## WSSe (Pnma), ultrathin sheet, 1L
HSE06+D3(BJ) results
EA: 3.57 eV

## HgTlCl, (100) thin film, ≈9-Å-thick layer, indices in the ordered crystal's lattice basis
HISS results
EA: 3.79 eV